Simulation summary

According to PBE+D3(BJ), a nanosheet of tetragonal GeS₂ in No. 137 (1-layer) has a directional harmonic mean hole mass ⟨1/mh*⟩⁻¹ of 0.690 mₑ.
According to PBEsol+D3(BJ), trigonal ordered Cs₀.₅Rb₀.₅NaBeF₄ in No. 143 (remark: doubtful) has a directional harmonic mean hole mass ⟨1/mh*⟩⁻¹ of 6.682 mₑ.
According to LDA, Th2Se3S3 in Pm has a directional harmonic mean hole mass ⟨1/mh*⟩⁻¹ of 0.954 mₑ and a ΔH_mix relative to ThSe₃ (P21/m) and ThS₃ (P21/m) of 12.29 meV/atom.
At the PBE level, monoclinic ordered YSc₀.₅In₀.₅N₂ in No. 8 shows a directional harmonic mean hole mass ⟨1/mh*⟩⁻¹ of 0.552 mₑ, an isotropic shear modulus μ (Hill approximation) of 95.18 GPa, a Hill-averaged Young's modulus of 238.4 GPa, a Poisson's ratio (Hill) of 0.252 and a speed of sound (longitudinal, polycrystalline) of 6.909 km/s.
At the GLLB-SC level, a sheet of HfSnSe4 in C2/m (1 layer) shows a directional harmonic mean hole mass ⟨1/mh*⟩⁻¹ of 0.309 mₑ.
At the PBE+D3(BJ) level, hexagonal Al₄B₄N₄SbAs₃ in No. 187 (remark: doubtful) shows a directional harmonic mean hole mass ⟨1/mh*⟩⁻¹ of 0.189 mₑ.
According to LDA, a nanosheet of orthorhombic Sb₂Se₃ in No. 62 (thickness of 2 layers) has a directional harmonic mean hole mass ⟨1/mh*⟩⁻¹ of 0.729 mₑ.
According to PBEsol, orthorhombic Zn₃STe₂ in No. 21 has a directional harmonic mean hole mass ⟨1/mh*⟩⁻¹ of 0.225 mₑ.
At the LDA level, a nanosheet of rhombohedral SnBiSbTe₄ in No. 160 (1-layer) shows a directional harmonic mean hole mass ⟨1/mh*⟩⁻¹ of 0.150 mₑ.
At the r²SCAN level, β-Li₂SO₄ (remark: doubtful) shows a directional harmonic mean hole mass ⟨1/mh*⟩⁻¹ of 6.556 mₑ.
At the PBEsol level, tetragonal HfO₂ in No. 137 (remark: doubtful) shows a directional harmonic mean hole mass ⟨1/mh*⟩⁻¹ of 1.256 mₑ.
At the LDA level, a sheet of In2TeSe in Cm (2 layers) shows a directional harmonic mean hole mass ⟨1/mh*⟩⁻¹ of 1.878 mₑ.
At the r²SCAN level, cubic Cs₂SiCl₆ in No. 225 (remark: doubtful) shows a directional harmonic mean hole mass ⟨1/mh*⟩⁻¹ of 2.360 mₑ.
At the revPBE+D3(BJ) level, InAlO3 in R3c shows a directional harmonic mean hole mass ⟨1/mh*⟩⁻¹ of 2.838 mₑ.
According to PBEsol, orthorhombic KLaC₂O₆ in No. 31 has a directional harmonic mean hole mass ⟨1/mh*⟩⁻¹ of 2.134 mₑ.
At the PBE level, rhombohedral ordered In₀.₅Al₁.₅O₃ in No. 146 shows a directional harmonic mean hole mass ⟨1/mh*⟩⁻¹ of 2.227 mₑ.
According to PBEsol, tetragonal ordered Mg₀.₈Cd₀.₂S in No. 119 has a directional harmonic mean hole mass ⟨1/mh*⟩⁻¹ of 0.730 mₑ, an isotropic shear modulus μ (Hill approximation) of 17.94 GPa, a Hill-averaged Young's modulus of 48.86 GPa, a C11 of 89.80 GPa and a C12 of 35.72 GPa.
At the PBE+D3(BJ) level, PbMg2I3Br3 in Pm shows a directional harmonic mean hole mass ⟨1/mh*⟩⁻¹ of 1.426 mₑ and a ΔH_mix relative to PbMg₂I₆ (R3m) and PbMg₂Br₆ (R3m) of 7.686 meV/atom.
At the PBEsol level, orthorhombic Pb₃ZrHf₂O₉ in No. 38 shows a directional harmonic mean hole mass ⟨1/mh*⟩⁻¹ of 0.572 mₑ.
At the GLLB-SC level, SnGeF4 in C2221 shows a directional harmonic mean hole mass ⟨1/mh*⟩⁻¹ of 1.607 mₑ.
According to r²SCAN+rVV10, Sn2ZrTiO6 in R3m has a directional harmonic mean hole mass ⟨1/mh*⟩⁻¹ of 0.726 mₑ, an isotropic shear modulus μ (Hill approximation) of 45.19 GPa, a Hill-averaged Young's modulus of 121.2 GPa, a C11 of 243.7 GPa, a C12 of 125.3 GPa and a C13 of 71.23 GPa.
At the LDA level, 2H-WSSe in P63mc shows a directional harmonic mean hole mass ⟨1/mh*⟩⁻¹ of 0.735 mₑ.
At the r²SCAN level, ZnSnO3 in C2/m (remark: doubtful) shows a directional harmonic mean hole mass ⟨1/mh*⟩⁻¹ of 6.177 mₑ.
At the r²SCAN+rVV10 level, monoclinic BiSb₅Se₂Te₇ in No. 8 (remark: doubtful: the gap is so narrow that the bands may be inverted) shows a directional harmonic mean hole mass ⟨1/mh*⟩⁻¹ of 0.197 mₑ.
According to PBE+D3(BJ), TaNbV2Se10 in Cm (remark: doubtful: the gap is so narrow that the bands may be inverted) has a directional harmonic mean hole mass ⟨1/mh*⟩⁻¹ of 1.553 mₑ.
According to r²SCAN+D3(BJ), a nanosheet of monoclinic ordered W₀.₅Mo₀.₅STe in No. 8 (1-layer) has a directional harmonic mean hole mass ⟨1/mh*⟩⁻¹ of 3.765 mₑ.
According to r²SCAN, trigonal Si₆SnC₅ in No. 157 has a directional harmonic mean hole mass ⟨1/mh*⟩⁻¹ of 0.474 mₑ, a maximum phonon frequency at Γ (simulation cell) of 873.7 cm⁻¹ and a ΔH_mix relative to SiSn (P6̄m2) and SiC (P6̄m2) of 233.6 meV/atom.
At the PBE+D3(BJ) level, triclinic LiH₄N₃C₃O₄ in No. 2 (remark: doubtful) shows a directional harmonic mean hole mass ⟨1/mh*⟩⁻¹ of 5.336 mₑ.
According to PBEsol, orthorhombic NaLi₂N₃O₆ in No. 44 (remark: doubtful) has a directional harmonic mean hole mass ⟨1/mh*⟩⁻¹ of 3.949 mₑ.
At the PBE+D3(BJ) level, hexagonal GaS shows a directional harmonic mean hole mass ⟨1/mh*⟩⁻¹ of 0.389 mₑ.
At the PBE level, MgCdZn2O4 in Pm shows a directional harmonic mean hole mass ⟨1/mh*⟩⁻¹ of 0.525 mₑ, an isotropic shear modulus μ (Hill approximation) of 34.16 GPa, a Hill-averaged Young's modulus of 93.15 GPa, a maximum phonon frequency at Γ (simulation cell) of 525.5 cm⁻¹ and a ΔH_mix relative to MgZnO₂ (Pmc21) and CdZnO₂ (Pmc21) of 19.42 meV/atom.
According to PW91, tetragonal Sc₂AsPO₈ in No. 119 has a directional harmonic mean hole mass ⟨1/mh*⟩⁻¹ of 2.849 mₑ.